Simulation summary

| compound | symmetry | system | theory | result |
|---|---|---|---|---|
| Ir2PbSn | P-6m2, #187 | - | SCAN+rVV10 | density of states within about 0.4 eV of the Fermi level 0.500 states/eV per atom |
| Al4GdIn2Y | P4/mmm, #123 | superlattice, 2/2 stacking | DFT (PBEsol) | density of states within about 0.4 eV of the Fermi level 0.414 states/eV per atom; spin polarisation near the Fermi level -13.95 %; largest spin moment on one atom 7.011 μB |
| PdRhAl4 | P4/mmm | 1 + 1 superlattice | HSE06 hybrid DFT | density of states within about 0.4 eV of the Fermi level 0.354 states/eV per atom |
| Ag2Cu2GaInSc2 | P-4m2, #115 | superlattice, 1/1 stacking | HSE12 | density of states within about 0.4 eV of the Fermi level 0.259 states/eV per atom; shear modulus (Hill average) 35.53 GPa; Young's modulus (Hill average) 95.17 GPa; Poisson's ratio (Hill average) 0.339; longitudinal speed of sound in a polycrystal 4.421 km/s; transverse speed of sound in a polycrystal 2.180 km/s |
| AlGaNi3Ta | Pmmm, #47 | superlattice, 1/1 stacking | r2SCAN meta-GGA | density of states within about 0.4 eV of the Fermi level 0.642 states/eV per atom |
| LiPdAu | Imma | 1 + 1 superlattice | rSCAN | density of states within about 0.4 eV of the Fermi level 0.341 states/eV per atom |
| CGdRh3 | Pm-3m, #221 | - | MS-B86bl | density of states within about 0.4 eV of the Fermi level 0.291 states/eV per atom; spin polarisation near the Fermi level 1.20 %; largest spin moment on one atom 6.859 μB |
| BMoW | P4/mbm, #127 | superlattice, 1/1 stacking | DFT (PBEsol) | density of states within about 0.4 eV of the Fermi level 0.584 states/eV per atom; shear modulus (Hill average) 162.1 GPa; Young's modulus (Hill average) 417.6 GPa; Poisson's ratio (Hill average) 0.289; longitudinal speed of sound in a polycrystal 6.388 km/s; transverse speed of sound in a polycrystal 3.482 km/s |